Computed values

Q: What does B3LYP-D4/C-PCM with 12 explicit outer waters give for [MoO2(H2PO4)2(H2O)2] in water (octahedral, singlet, ligand bound by 2 phosphoryl O, protonated at phosphoryl O ×4; ligand, in any protonation state: phosphate)?
A: The mean length of the Mo–O bonds to the ligand's phosphoryl donors is 1.958 Å, the mean Mo=O distance is 1.694 Å, the average Mo–OH₂ bond length is 2.337 Å, the number of solute–outer water hydrogen bonds with the solute as donor is 5 and the count of accepted hydrogen bonds from outer-sphere water is 6.